Calculated properties

DFT (LDA) gives Cs2Cd2AsBi (P4mm, no. 99) a density of states within about 0.2 eV of the Fermi level of 0.073 states/eV per atom, a shear modulus (Hill average) of 13.74 GPa, a Young's modulus (Hill average) of 35.33 GPa, an elastic constant C11 of 58.04 GPa, an elastic constant C12 of 12.12 GPa and an elastic constant C13 of 17.40 GPa.
hybrid DFT (HSE06) predicts that Sc4AsS4 (C2/m, no. 12) (+4.5% uniaxial strain along [100]) has a density of states within about 0.2 eV of the Fermi level of 0.231 states/eV per atom.
hybrid DFT (HSE06) predicts that Hf5Al2N3 (R-3m, no. 166) (+1% uniaxial strain along [11-20], other dimensions held) has a density of states within about 0.2 eV of the Fermi level of 0.267 states/eV per atom.
BEEF-vdW gives Sc2AsTe (R-3m, no. 166) a density of states within about 0.2 eV of the Fermi level of 0.511 states/eV per atom and a mean Fermi velocity of 4.226 10⁵ m/s.